First-principles data

formula; space group; case; theory; remark; result
VInBiF6 (vanadium indium bismuth fluoride); P3, No. 143; -; PBEsol; doubtful: the gap is so narrow that the bands may be inverted; hole mass (harmonic mean over directions) 4.397 m_e
BaSrCdB2O6; Cm, No. 8; -; LDA; doubtful; hole mass (harmonic mean over directions) 1.304 m_e
Ag2ZnPbSe4 (silver zinc lead selenide); I-4, No. 82; -; PBEsol; -; formation energy -0.2 eV per atom
wurtzite CdS; -; (0001) in-plane biaxial strain of +3%; PBEsol; -; "energy relative to the unstrained cell 12.45 meV/atom; mean in-plane stress, positive in tension 2.710 GPa"
AlB2-type MgB2; -; -; PET-OMAD-S (machine-learned potential); -; lowest optical phonon at the zone centre (negative if imaginary) 326.4 cm⁻¹
CaSnSe2; R-3m; -; RPA@r2SCAN; doubtful: it includes the strain energy of another functional's geometry; formation energy -1.3 eV per atom
ZrTi2Se6; P-3m1; -; HSE06+D3(BJ); -; "density of states within about 0.2 eV of the Fermi level 0.075 states/eV per atom; shear modulus (Hill average) 35.43 GPa; Young's modulus (Hill average) 83.91 GPa; elastic constant C11 129.4 GPa; elastic constant C12 24.97 GPa; elastic constant C13 13.08 GPa"
YSi2TaS8; I-4m2; -; HSE06; doubtful: it includes the strain energy of another functional's geometry; formation energy -1.0 eV per atom